{"compound": "HgZnSeTe", "space_group": "P3m1, No. 156", "method": "PET-OMAD-S (machine-learned potential)", "shear modulus (Hill average) [GPa]": 15.73, "Young's modulus (Hill average) [GPa]": 42.48, "elastic constant C11 [GPa]": 64.19, "elastic constant C12 [GPa]": 37.60, "elastic constant C13 [GPa]": 33.63, "elastic constant C33 [GPa]": 91.97}
{"compound": "VSiC2", "space_group": "P3m1", "system": "(11-20) surface, 4.7 Å film", "method": "PBE", "remark": "doubtful: it includes the strain energy of another functional's geometry", "surface energy [J/m²]": 2.3}
{"compound": "Nb2VCN2", "space_group": "I4/mmm", "system": "(110) surface, 6.5 Å film", "method": "r2SCAN", "work function [eV]": 3.2}
{"compound": "Ge2N2O", "space_group": "Cmc2_1, No. 36", "system": "(010) slab, t_film = 11.7 Å", "method": "RPBE", "computed smallest direct gap [eV]": 1.717}
{"compound": "Al2PAs", "space_group": "R3m, No. 160", "system": "neutral P_i, 28-atom supercell under -1% (0001) biaxial strain ({111} of the parent cubic lattice)", "method": "LDA", "remark": "doubtful: the moment doesn't fit the electron count, so bands are partly filled on this k-mesh", "net spin moment of the cell [μB]": 0.555, "largest spin moment on one atom [μB]": 0.168}
{"compound": "Hf2Se3S3", "space_group": "Pm, No. 6", "system": "two-dimensional (2D) nanosheet, 1 ML", "method": "r²SCAN+D3(BJ)", "computed band gap [eV]": 0.4}
{"compound": "Cd2P3I", "space_group": "C2/c, No. 15", "system": "(001) slab, t_film = 11.1 Å", "method": "PBE", "electron affinity [eV]": 4.8}
{"compound": "Ag2S", "space_group": "Cmcm", "system": "(010) surface, 14.8 Å film", "method": "HSE06@PBE", "computed smallest direct gap [eV]": 2.216, "experimental value": "bulk Ag2S (P21/c): band gap 1.1 eV"}
{"compound": "carbon dioxide", "space_group": "Ima2, No. 46", "method": "PBEsol", "lattice constant a [Å]": 8.601, "lattice constant b [Å]": 6.394, "lattice constant c [Å]": 4.036}
{"compound": "α-chromium", "system": "(110) slab, t_film = 4.0 Å", "method": "ADP (force field)", "surface energy [J/m²]": 2.4, "experimental value": "Cr (Im-3m): mean surface energy 2.3 J/m² (solid-vapor, at the melting point)"}
{"compound": "GaAl2P3", "space_group": "P3m1", "method": "LDA", "shear modulus (Hill average) [GPa]": 51.53, "Young's modulus (Hill average) [GPa]": 129.6, "elastic constant C11 [GPa]": 167.8, "elastic constant C12 [GPa]": 55.41, "elastic constant C13 [GPa]": 44.77, "elastic constant C33 [GPa]": 177.7}
{"compound": "Na6AuCuO4", "space_group": "Cmmm, No. 65", "system": "neutral Va_Na (site 2 of 4), supercell size: 48 atoms, reference: pure elements", "method": "r2SCAN", "remark": "doubtful: it includes the strain energy of another functional's geometry", "formation energy [eV]": 2.9}
{"compound": "In2GaP3", "space_group": "I-4m2", "method": "PBEsol+D3(BJ)", "computed smallest direct gap [eV]": 0.923}
{"compound": "calcium molybdate", "system": "thin (001)-oriented layer, thickness of about 8 Å, with substitution of the outermost O by S", "method": "HSE06@PBE", "electron affinity [eV]": 4.2}
{"compound": "Fe", "space_group": "Fm-3m", "method": "r2SCAN", "remark": "doubtful", "density of states within about 0.4 eV of the Fermi level [states/eV per atom]": 1.613}
{"compound": "manganese aluminum boride MAB phase", "method": "PBE", "magnetic moment [μB per atom]": 0.2}